DFT results

Hf₂ZrSe₅S in Cm | HSE06 (remark: doubtful: it includes the strain energy of another functional's geometry) | enthalpy of mixing ΔH_mix from the Cm end members Hf₂ZrS₆ and Hf₂ZrSe₆ 1.081 meV atom⁻¹